Formula & Space group & Case & Functional & Result \\
\hline
SrPt₂CuSi₂ (101̄0) & P3̄m1, no. 164 & d_slab = 14.4 Å & HSE & calculated band gap 0.00 eV \\
Co₃CuAl₂ & P4mm, no. 99 & - & PET-OMat-S (machine-learned potential) & elastic constant C44 132.9 GPa; Poisson's ratio (Hill average) 0.288; longitudinal speed of sound in a polycrystal 6.193 km/s; transverse speed of sound in a polycrystal 3.377 km/s; elastic Debye temperature 493.0 K \\